| Crystal | Space group | Functional | Result |
|---|---|---|---|
| orthorhombic ScCrCo<sub>2</sub>Sb<sub>2</sub> | Pmn2<sub>1</sub> | r²SCAN | site-projected magnetic moment of Sc 0.07 μB; site-projected magnetic moment of Cr 2.93 μB |
| stillwellite-(Ce) (CeSiBO<sub>5</sub>) | - | r2SCAN+U | site-projected magnetic moment of Ce 0.95 μB |
| tetragonal Fe<sub>6</sub>Ga<sub>2</sub>C | P4/mmm | r²SCAN | site-projected magnetic moment of Ga -0.04 μB; site-projected magnetic moment of C -0.04 μB |
| cubic Ra<sub>2</sub>BiIrO<sub>6</sub> | Fm-3m | r²SCAN | site-projected magnetic moment of Ir 0.86 μB; site-projected magnetic moment of O 0.12 μB |
| tetragonal FeIr<sub>4</sub>ZnGa<sub>2</sub> | P4/mmm | r²SCAN | site-projected magnetic moment of Fe 3.42 μB; site-projected magnetic moment of Ir 0.27 μB |
| Sc2Zn3Al | P63/mmc | r²SCAN | site-projected magnetic moment of Sc 0.15 μB |
| monoclinic YTiSi<sub>2</sub>O<sub>7</sub> | C2 | r2SCAN+U | site-projected magnetic moment of Ti 0.72 μB |
| AgCrIO6 | P-31c | r²SCAN | site-projected magnetic moment of Ag -0.25 μB; site-projected magnetic moment of Cr 1.99 μB |
| tetragonal ScMg<sub>2</sub>Zr | P4/mmm | r²SCAN | site-projected magnetic moment of Sc -0.08 μB; site-projected magnetic moment of Zr 0.23 μB |
| orthorhombic ScCoAs | Pnma | r²SCAN | site-projected magnetic moment of Sc -0.11 μB; site-projected magnetic moment of Co 1.15 μB; site-projected magnetic moment of As 0.05 μB |
| rhombohedral Ba<sub>2</sub>AmSbO<sub>6</sub> | R-3 | r²SCAN | site-projected magnetic moment of Am 5.36 μB |
| La5CoGe2 | Pbam | r²SCAN | site-projected magnetic moment of Co -0.23 μB |
| monoclinic V<sub>2</sub>OF<sub>5</sub> | Pc | r2SCAN+U | site-projected magnetic moment of O -0.18 μB |
| monoclinic MnFe<sub>3</sub>Ga | P2<sub>1</sub>/m | r²SCAN | site-projected magnetic moment of Mn 3.38 μB; site-projected magnetic moment of Ga -0.12 μB |
| rhombohedral URuH<sub>6</sub> | R-3m | r²SCAN | site-projected magnetic moment of U 1.81 μB; site-projected magnetic moment of Ru -0.06 μB |
| cubic HfZrMnFe | F-43m | r²SCAN | site-projected magnetic moment of Hf -0.50 μB; site-projected magnetic moment of Zr -0.55 μB; site-projected magnetic moment of Mn 3.46 μB; site-projected magnetic moment of Fe 2.31 μB |